Simulation summary

PW91 run on YAgF4 (R-3m), Pb substituting for Y, 1 in 4 finished: total magnetic moment per cell = 1 μ_B, largest atomic spin magnetic moment = 0.188 μ_B
B3LYP run on ordered AlSe₀.₇₅S₀.₂₅ (P3m1), cadmium at the aluminum position (Cd_Al) (site 2 of 4), biaxial ε∥ = +3% on (0001), doping level 1/16 (remark: doubtful) finished: total magnetic moment per cell = 0.500 μ_B, largest atomic spin magnetic moment = 0.053 μ_B
DFT-r2SCAN run on zinc-blende GaAs (F-43m), neutral As vacancy, 32-atom cell (remark: doubtful) finished: total magnetic moment per cell = 0.334 μ_B, largest atomic spin magnetic moment = 0.037 μ_B
revPBE run on ordered Ge₀.₅Si₂.₅N₄ (I4̄), neutral nitrogen vacancy (V_N) (next to 1 Ge and 2 Si), 28 atoms per supercell finished: total magnetic moment per cell = 1 μ_B, largest atomic spin magnetic moment = 0.298 μ_B